The (10-11) surface of HfCo6Ge6 in P6/mmm (ending in half a plane of Hf over Ge) was studied in r2SCAN, where its surface energy σ equals 1.72 J/m².

Within r²SCAN+rVV10, the (10-14) surface of NaHoSe2 in R-3m (ending in NaHoSe2 over NaHoSe2) is found to have a surface energy σ of 0.57 J/m².